Calculated properties

* Sr2O2F2 (C2/m): r2SCAN meta-GGA Sr-projected mean phonon frequency 150 cm⁻¹, O-projected mean phonon frequency 367 cm⁻¹, F-projected mean phonon frequency 237 cm⁻¹
* PtCaSr2O6 (P21/c): r2SCAN meta-GGA Sr-projected mean phonon frequency 118 cm⁻¹, Ca-projected mean phonon frequency 256 cm⁻¹, Pt-projected mean phonon frequency 202 cm⁻¹, O-projected mean phonon frequency 387 cm⁻¹
* BaCu2S2 (I4/mmm): r2SCAN meta-GGA Ba-projected mean phonon frequency 80 cm⁻¹, Cu-projected mean phonon frequency 94 cm⁻¹, S-projected mean phonon frequency 222 cm⁻¹
* In2ZrS3 (P21/m): r²SCAN+rVV10 average phonon frequency 156 cm⁻¹, Debye temp. (from avg. phonon frequency) 300 K, max. phononic bandgap width 0 cm⁻¹, zero-point energy correction 29.1 meV/atom, c_v at 298 K 0.337 J g⁻¹ K⁻¹
* ordered Mg0.5Cd0.5GeAs2 (I-4): r²SCAN+rVV10 Mg-projected mean phonon frequency 247 cm⁻¹, Cd-projected mean phonon frequency 101 cm⁻¹, Ge-projected mean phonon frequency 188 cm⁻¹, As-projected mean phonon frequency 171 cm⁻¹
* SnTiO3 (P21/m): r²SCAN+rVV10 Ti-projected mean phonon frequency 349 cm⁻¹, Sn-projected mean phonon frequency 115 cm⁻¹, O-projected mean phonon frequency 407 cm⁻¹
* Ca6PdO8 (Fm-3m): r2SCAN meta-GGA Ca-projected mean phonon frequency 239 cm⁻¹, Pd-projected mean phonon frequency 239 cm⁻¹, O-projected mean phonon frequency 387 cm⁻¹
* δ-Y2S3 (P21/m): r2SCAN meta-GGA Y-projected mean phonon frequency 144 cm⁻¹, S-projected mean phonon frequency 231 cm⁻¹
* SnZnAs2 (P-4m2): r²SCAN+rVV10 Zn-projected mean phonon frequency 150 cm⁻¹, Sn-projected mean phonon frequency 136 cm⁻¹, As-projected mean phonon frequency 174 cm⁻¹
* IrSrTeO6 (P-31c): r2SCAN meta-GGA Sr-projected mean phonon frequency 128 cm⁻¹, Ir-projected mean phonon frequency 194 cm⁻¹, Te-projected mean phonon frequency 243 cm⁻¹, O-projected mean phonon frequency 454 cm⁻¹
* TcBe22 (Fd-3m): r2SCAN meta-GGA Tc-projected mean phonon frequency 215 cm⁻¹, Be-projected mean phonon frequency 507 cm⁻¹
* tetragonal Na3PS4 (P-421c): r2SCAN meta-GGA Na-projected mean phonon frequency 138 cm⁻¹, P-projected mean phonon frequency 408 cm⁻¹, S-projected mean phonon frequency 229 cm⁻¹